At the r2SCAN+rVV10 level, the silver lead magnesium chloride AgPbMgCl<sub>5</sub> [C2/c] shows a quadrupole coupling size (Mg) of 7.99 MHz and a highest NQR line (Mg) of 2.15 MHz.

At the r2SCAN meta-GGA level, GdMn4Al8 [I4/mmm] shows a quadrupole coupling size (Mn) of 48.0 MHz and a highest NQR line (Mn) of 14.4 MHz.

At the r2SCAN meta-GGA level, VRh<sub>6</sub>Pd intermetallic [P4/mmm] shows a quadrupole coupling size (Pd) of 17.4 MHz and a highest NQR line (Pd) of 5.21 MHz.

At the r2SCAN meta-GGA level, the calcium magnesium tantalum nitride Ca<sub>4</sub>MgTa<sub>3</sub>N<sub>8</sub> [R-3m] shows a quadrupole coupling size (Ta) of 1141 MHz and a highest NQR line (Ta) of 244 MHz.

At the r2SCAN meta-GGA level, CaLaNi10 [Pmmm] shows a quadrupole coupling size (La) of 32.2 MHz and a highest NQR line (La) of 6.89 MHz.

According to r2SCAN+rVV10, CsKSiTeSe<sub>2</sub> [P-1] has a quadrupole coupling size (K) of 1.62 MHz, a highest NQR line (K) of 0.811 MHz, a field gradient Vzz (Si) of -3.21 ×10²¹ V/m², a field gradient's asymmetry (Si) of 0.81, a field gradient Vzz (Te) of -45.4 ×10²¹ V/m² and a field gradient's asymmetry (Te) of 0.62.

According to r2SCAN+rVV10, C22H36F8I2N2O2 [P-1] has a quadrupole coupling size (N) of 3.36 MHz, a highest NQR line (N) of 3.15 MHz, a field gradient Vzz (I) of 125 ×10²¹ V/m², a field gradient's asymmetry (I) of 0.02, a quadrupole coupling size (I) of 2082 MHz and a highest NQR line (I) of 624 MHz.

According to r2SCAN meta-GGA, MgHf intermetallic [R-3m] has a quadrupole coupling size (Hf) of 1470 MHz and a highest NQR line (Hf) of 315 MHz.

At the r2SCAN meta-GGA level, the calcium nickel iridium silicide Ca<sub>2</sub>NiIr<sub>3</sub>Si<sub>4</sub> [P-4m2] shows a quadrupole coupling size (Ni) of 3.02 MHz and a highest NQR line (Ni) of 1.51 MHz.

According to r2SCAN meta-GGA, Li<sub>2</sub>Ti<sub>2</sub>Pt<sub>2</sub>GaAl [P-4m2] has a quadrupole coupling size (Ga) of 1.32 MHz, a highest NQR line (Ga) of 0.662 MHz, a field gradient Vzz (Al) of -0.096 ×10²¹ V/m², a field gradient's asymmetry (Al) of 0.00, a quadrupole coupling size (Al) of 0.339 MHz and a highest NQR line (Al) of 0.102 MHz.

At the r2SCAN+U+rVV10 level, orthorhombic CuGeO3 [Pmma] shows a quadrupole coupling size (Ge) of 18.7 MHz and a highest NQR line (Ge) of 3.11 MHz.

According to r2SCAN meta-GGA, CsRbGeO<sub>3</sub> [C2/m] has a quadrupole coupling size (Rb) of 11.3 MHz, a highest NQR line (Rb) of 5.69 MHz, a field gradient Vzz (Ge) of 13.7 ×10²¹ V/m², a field gradient's asymmetry (Ge) of 0.87, a quadrupole coupling size (Ge) of 64.9 MHz and a highest NQR line (Ge) of 10.1 MHz.